Task: estimate the r2SCAN+rVV10 result for SnSc3O (Pm-3m, #221).
Answer: atomic volume 17.2 A^3/atom

Task: estimate the r2SCAN meta-GGA result for ordered Cd0.5Zn0.5Te (I-42d, #122).
Answer: density ρ 5.67 g cm⁻³, decomposition energy (negative if stable) 5 meV per atom and energy of cohesion 2.33 eV/atom